Simulation summary

* sublimation In2(C2H6NO)2(Et)4(s) → In2(C2H6NO)2(Et)4(g) (C2H6NO has SMILES NCC[O-]), P21/c molecular solid, 2 f.u. in each primitive cell, hypothetical packing borrowed from the analogous aluminum compound: rev-vdW-DF2 (remark: this method missed its lab check on differences between like compounds; this functional's sublimation energies depend on the pseudopotentials) ΔE_sub (static, no vibrations) 126.1 kJ mol⁻¹, heat of sublimation at 298 K 122.4 kJ mol⁻¹, rigid-molecule static sublimation energy (in-crystal molecular geometry) 141.4 kJ mol⁻¹, energy change on relaxing an isolated molecule from its crystal geometry -15.4 kJ mol⁻¹